DFT results

Within rev-vdW-DF2, the band of the O-H stretch of hydrogen-bonded OH bonded to Si (one mode per cell) at the reacting site before the step O-Hf(OMe)3* + H2S → O-Hf(OMe)2(SH)* + MeOH (earlier: Hf(OMe)4 monomer binds at O-H and loses OMe as MeOH) on α-cristobalite SiO2(101) with 4.9 single silanols per nm² (1.6 nm² cell) (remark: not checked against measurements) is found to have an infrared intensity (per cell, field normal to the surface) of 250 km/mol. Within GGA-PBEsol, the band of the antisymmetric deformation of CH3 bonded to Ga (mixed with the antisymmetric deformation of CH3 bonded to Si; 4 modes per cell) at the reacting site after the step Ga(CH3)3(g) → Ga(CH3)2* + CH3* (at two bonded surface atoms (bare Si and bare Si)) on Si(110) covered with hydrogen except at the reacting site (cell covering 1.3 square nanometres) (remark: not checked against measurements; the product may have lower forms; rough, from few k-points) is found to have an infrared intensity (per cell, summed over both in-plane directions) of 41 km/mol.